Calculated properties

4H-SiC, As at the Si position (As$_{Si}$), 4H, Si(k) site, q = +1 / HSE06 (partly with r2SCAN force constants) + T-matrix (remark: not checked against measurements; the defect's scattering is probably a little low; a charged defect's resonance can depend on the cell's size) / frequency of the lowest phonon-scattering resonance, sharp or broad, determined from scattering phase shifts 7.4 THz
gas-phase protolysis MoH2Cp2 + CH3CH(CH3)OH → MoH(CH3CH(CH3)O)Cp2 + H2 / ωB97X-D3(BJ) / d(Mo–O) of the new bond in the first product 2.03 Å / Mayer bond order between the newly bonded Mo and O atoms in the first product 0.75 / partial atomic charge (Hirshfeld) on Mo in product 1 0.49 e / H–H bond distance (new bond, second product) 0.76 Å / Mayer bond order between the two newly bonded H atoms of the second product 1.00
ordered Hf$_{0.5}$Zr$_{0.5}$O$_{2}$ (space group No. 7), Y–N defect pair (Y$_{Zr}$–N$_{O}$), polar orthorhombic phase, Hf and Zr in alternate (001) planes, charge +1, spin 1/2, on the O site with 2 Hf and 1 Zr at a mean 2.11 Å, about C1 symmetry, nucleus: Y with 7 O at 2.15 to 3.02 Å and 1 N at 2.62 Å, part of the defect, 2.62 Å from the atom with the most spin / PBEsol on HSE06 geometries (remark: the isotropic part lacks core polarization) / ⁸⁹Y isotropic hyperfine coupling constant -15.4 MHz / anisotropic ⁸⁹Y hyperfine parameter b (A∥ = a + 2b) -2.85 MHz
reaction Ir(hfac)(CO)2* → Ir(hfac)(CO)* + CO* on Ir(111) precovered with 6.2 CH3 per nm², 1.61 nm² cell, hfac: hexafluoroacetylacetonate / r2SCAN+rVV10//rev-vdW-DF2 (remark: the same calculation in rev-vdW-DF2 missed its lab check on clean surfaces' barriers) / intrinsic activation energy of the surface step, from the adsorbed reactant 0.29 eV / transition-state energy referenced to the vapour-phase reactant -2.15 eV / transition-state energy relative to that on the clean surface, both referenced to the gas phase 1.18 eV
amorphous In-Zn oxide (In:Zn = 1:5), In atom (bonded to 5 O at 2.07 to 2.26 Å), defect-free, quenched sample 6 / DFT (r2SCAN) (remark: such values missed their lab check, which had only other elements; a learned potential made the glass) / C_Q(¹¹⁵In) -156 MHz / asymmetry parameter η of the electric field gradient tensor 0.82
non-crystalline In-Ga oxide of metal composition In:Ga = 1:5, O atom (bonded to 3 Ga; 2.61 Å from the defect) at an O vacancy with one H 2.8 Å away (charge -1; as H on metal; the missing O was bonded to 3 Ga; the metals nearest to the vacant site are Ga at 1.5 Å, Ga at 1.7 Å, Ga at 2.2 Å, Ga at 3.2 Å and Ga at 3.3 Å) / LAK on r2SCAN geometries (remark: such values missed their lab check; a learned potential made the glass; metals trap two of the electrons, and in HSE06 such forms are almost never as stable as charge +1) / nuclear quadrupole coupling constant C_Q of ¹⁷O 5.89 MHz
a single Fe adatom on Mo(110), unreacted with the surface / r2SCAN+rVV10 (remark: this method missed its lab check) / −E$_{ads}$, relative to the free atom (positive for stable adsorption) 4.22 eV
ordered Ga$_{0.125}$Al$_{0.875}$N (space group No. 8), Pt at the Ga position (Pt$_{Ga}$), ordered phase of the alloy / DD-RSH-CAM / minimum Pt–N interatomic distance in charge state -3 2.08 Å / displacement of Pt from the lattice site in charge state -3 0.59 Å
baddeleyite (ZrO$_{2}$), Sr–Nb defect pair (Sr$_{Zr}$–Nb$_{Zr}$), charge 0, spin 1/2, about C1 symmetry, nucleus: Zr with 7 O at 2.03 to 2.25 Å, 3.12 Å from the atom with the most spin / hybrid DFT (HSE06) (remark: this charge is never the stable one) / quadrupolar coupling constant of ⁹¹Zr -24.4 MHz / η$_{Q}$ 0.31 / spin density integrated over the atom's Voronoi cell -0.005 electrons / integrated s spin density inside the atomic PAW sphere -0.001 electrons / d-orbital spin population in the atom's PAW sphere -0.003 electrons
bare anatase TiO2(101), ordered monolayer of the alcohol C8H18O (R-OH → RO* + H*, R = octyl, H* on a surface anion), 3.45 molecules per nm², 2 per cell / rev-vdW-DF2 (remark: this kind of calculation missed its lab check; such changes were mostly too negative; protons moved, so the layer isn't quite the equation's product) / coating-induced vacuum level shift without band bending -1.82 eV
OH-terminated α-cristobalite SiO$_{2}$(101) bearing 4.9 single Si–OH groups per square nanometer, C atom (in C10H10O3Y; bonded to H, 2 C and Y; C-C 1.40 Å, C-Y 2.64 Å) of the adsorbed product of the step O-Y(C5H5)2* + O3 → O-Y(C5H5)(C5H5O3)* (earlier: YCp3 binds at O-H and loses Cp as CpH), surface coverage 0.61 nm⁻² / r2SCAN+rVV10 (remark: the product may have lower forms) / interatomic distance between bonded C and H atoms 1.08 Å / perpendicular height above the outermost heavy atom of the adsorbate-free substrate 3.3 Å
H$_{3}$PO$_{4}$-mediated Si–O bond breaking with H$_{3}$O⁺ participation in the oxidized-SiGe model compound Si(OH)$_{3}$-OGe(OH)$_{3}$ in water, explicit solvation +3 H2O, 1 M etchant, components pre-bound, second alternative to the lowest path located, associative (addition first) / r2SCAN-D4/SMD//B3LYP-D4 (remark: this method missed its lab check) / effective activation Gibbs energy at 25 °C (maximum rise above the lowest preceding minimum, reactants included) 56.2 kJ/mol
InP (F-43m) with a substitutional yttrium concentration of 1.2×10²¹ cm⁻³ (6.25% of the indium sublattice), periodically arranged neutral impurities, cell dimensions from r2SCAN+rVV10 for the undoped crystal, no spin-orbit interaction / LAK on r2SCAN geometries (remark: not checked against measurements) / folding-corrected conduction band slope dE/dk relative to the undoped band's, at the energy one electron per dopant would fill up to 0.96 / spectral weight retained by the unfolded CB at the energy that one electron per dopant would fill it to 69 % / site-projected CB weight on Y (at the filling level for 1 electron/dopant) 7.9 % / replaced-atom character of the undoped conduction band at the energy corresponding to a filling of one electron per dopant 3.6 %
forward step from cyclo[CCCH$_{2}$CHCHCHCHCH]* to cyclo[CCCH$_{2}$CCHCHCHCH]* + H* on the Al/Cu-terminated (101) surface of θ-CuAl$_{2}$ / RPBE//rev-vdW-DF2 (remark: not checked against measurements) / Δ$_{r}$E for separately adsorbed species 0.87 eV
Zn interstitial near the amorphous HfO$_{2}$/amorphous In$_{3}$GaZn$_{2}$O$_{8}$ interface, 2.7 Å into the amorphous In3GaZn2O8 from interface 2, bonded to 4 O at charge +2, Fermi level at the VBM of amorphous In3GaZn2O8, against hcp Zn / HISS (remark: one site in one model; includes a wider rearrangement of the stack; the defect moves or rebonds away from this site; a hybrid's energy for a metal is a doubtful reference; not checked against measurements) / formation energy (q = +2) -6.23 eV
ligand-exchange pathway from TaH$_{2}$(CH$_{3}$)Cl$_{2}$ + AlH$_{3}$ to TaH$_{3}$Cl$_{2}$ + AlH$_{2}$(CH$_{3}$) in the gas phase / r2SCAN-D4//ωB97X-D3(BJ) (remark: not checked against measurements) / heat of reaction ΔH at 298 K 1.8 kJ/mol
hexagonal La$_{2}$O$_{3}$, O–Y defect pair (O$_{i}$–Y$_{La}$), charge +2, on the O site with 4 La at 2.37 to 2.45 Å, atom: Y with 6 O at 2.20 to 2.33 Å, part of the defect / r2SCAN ΔSCF (remark: such values missed their lab check, which had only other elements) / Y 3d core-level binding energy shift relative to substitutional Y on the La site in charge state 0 -0.07 eV / Y 3d BE shift due to initial-state effects, relative to the Y-on-La defect at q = 0 -0.15 eV / final-state contribution to the Y 3d core-level shift relative to Y on the La site in charge state 0 0.08 eV
gaseous BHBr, name: bromohydridoboron / G0W0@ωB97X-D3(BJ)//ωB97X-D3(BJ) (remark: not checked against measurements) / vertical ionization energy from occupied level 7 (counted from the HOMO, degenerate levels as one) 17.4 eV / vertical ionization energy from occupied level 8 (counted from the HOMO, degenerate levels as one) 25.2 eV
oxidative addition RhCl3(g) + GeH4(g) → RhH(GeH3)Cl3(g) / ωB97X-D3(BJ) (remark: a ground state's spin is unsure; a species has a lower, rearranged form) / molar reaction entropy Δ$_{r}$S at T = 298 K and p = 1 bar -137.1 J/(mol K) / ΣZPE(products) − ΣZPE(reactants) 8.3 kJ/mol
solid Tb(diglyme)(hfac)3, molecular crystal, space group Pna21, 4 formula units per primitive cell / r2SCAN+rVV10//rev-vdW-DF2 (remark: the same calculation in rev-vdW-DF2 missed its lab check on differences between like compounds) / sublimation energy at 0 K without ZPE 174.5 kJ/mol / enthalpy of sublimation at 298 K, estimated as the static sublimation energy minus 2RT 169.5 kJ/mol
fluorinated (001) surface of monoclinic HfO$_{2}$ with a bridging F coverage of 7.6 nm⁻², O atom (bonded to H and C; donating an H bond to O) of intact adsorbed acetic acid, surface coverage 0.95 nm⁻² / HSE06 ΔSCF on r2SCAN+rVV10 geometries (remark: not checked against measurements; one of several forms of this termination; the surface is metastable, as it has a lower form) / O 1s binding energy shift relative to O bonded to H and C in gas-phase AcOH -0.84 eV
CH4 adsorbed on Si-terminated tetragonal WSi2(112) precovered with 4.8 CH3 per nm², 1.24 nm² cell / r2SCAN+rVV10//rev-vdW-DF2 (remark: the same calculation in rev-vdW-DF2 missed its lab check on clean surfaces) / E$_{ad}$ (negative = bound) -0.14 eV / adsorption energy difference from the bare surface (positive if weaker) 0.01 eV
bare tetragonal SrTiO3(001), SrO-ended, etch step CHF3(g) → CHF2 (on 1 O and 2 Sr) + F (on 4 Sr and 1 Ti), with the surface's Ti-O, Sr-O and Sr-O parted (CHF3 breaking its C-F bond), 1.21 nm² cell / ωB97M-V//r2SCAN+rVV10 (remark: not checked against measurements) / ΔE from the separated reactants to the product -3.13 eV
Hf (space group P63/mmc), interstitial Mn / DFT (r2SCAN) / local magnetic moment on Mn 0 Bohr magnetons / relaxation volume 15.1 Å³ / shortest Mn-Hf interatomic distance 2.40 Å